Computed values

formula	symmetry	method	electrons per atom (filled shells, In 5p)	band centre from the Fermi level (filled shells, In 5p) [eV]
LaMg5In7	Imm2	DFT-r2SCAN	2.4	-2.94
LaIn	Pmma	DFT-r2SCAN	2.0	-1.58